Computed values

Task: estimate the r²SCAN result for CsV<sub>3</sub>O<sub>8</sub> (P2<sub>1</sub>/m).
Answer: depth of the self-trapped hole's level 1.45 eV, hole self-trapping energy 0.56 eV and depth of the level of a hole self-trapped on O 1.45 eV

Task: estimate the r²SCAN result for Nd<sub>3</sub>WO<sub>6</sub>(BO<sub>3</sub>) (P6<sub>3</sub>).
Answer: depth of the self-trapped hole's level 2.05 eV and hole self-trapping energy 0.734 eV

Task: estimate the r²SCAN result for Zr<sub>3</sub>SiO<sub>8</sub> (I-42m).
Answer: depth of the self-trapped hole's level 1.46 eV and hole self-trapping energy 0.493 eV

Q: What does r2SCAN+rVV10 give for P<sub>4</sub>O<sub>9</sub> (R-3c)?
A: The depth of the self-trapped hole's level is 1.85 eV and the hole self-trapping energy is 0.741 eV.

Task: estimate the r²SCAN result for monoclinic MgWO<sub>4</sub>.
Answer: depth of the self-trapped hole's level 1.91 eV and hole self-trapping energy 0.712 eV

Task: estimate the r²SCAN result for alpha-La<sub>2</sub>S<sub>3</sub>.
Answer: depth of the self-trapped hole's level 0.53 eV and hole self-trapping energy 0.10 eV

Q: What does r²SCAN give for Ca2ZnSi2O7 (P-421m)?
A: The depth of the self-trapped hole's level is 2.29 eV and the hole self-trapping energy is 0.931 eV.

Task: estimate the r²SCAN result for BaTi(AsO<sub>4</sub>)<sub>2</sub> (C2/m).
Answer: depth of the self-trapped hole's level 2.31 eV and hole self-trapping energy 0.898 eV

Task: estimate the r²SCAN result for TmBiO<sub>3</sub> (R3c).
Answer: depth of the self-trapped hole's level 1.37 eV and hole self-trapping energy 0.56 eV

Task: estimate the r²SCAN result for Nb<sub>2</sub>P<sub>4</sub>O<sub>15</sub> (P2<sub>1</sub>).
Answer: depth of the self-trapped hole's level 2.75 eV and hole self-trapping energy 1.081 eV

Q: What does r²SCAN give for β-SnB<sub>4</sub>O<sub>7</sub>?
A: The depth of the self-trapped hole's level is 1.80 eV and the hole self-trapping energy is 0.60 eV.

Task: estimate the r²SCAN result for K<sub>2</sub>ZnTiO<sub>4</sub> (Pca2<sub>1</sub>).
Answer: depth of the self-trapped hole's level 1.25 eV and hole self-trapping energy 0.52 eV

Q: What does r2SCAN+rVV10 give for TlBa<sub>3</sub>I<sub>7</sub> (Cmcm)?
A: The depth of the self-trapped hole's level is 1.26 eV and the hole self-trapping energy is 0.548 eV.

Q: What does r²SCAN give for RbKCO<sub>3</sub> (C2/c)?
A: The depth of the self-trapped hole's level is 1.86 eV and the hole self-trapping energy is 0.85 eV.

Q: What does r²SCAN give for SrTa<sub>2</sub>Sb<sub>2</sub>O<sub>9</sub> (Fmm2)?
A: The depth of the self-trapped hole's level is 1.82 eV and the hole self-trapping energy is 0.71 eV.

Task: estimate the r²SCAN result for Bi2TiO5 (Cmc21).
Answer: depth of the self-trapped hole's level 1.23 eV, hole self-trapping energy 0.43 eV and depth of the level of a hole self-trapped on O 0.00 eV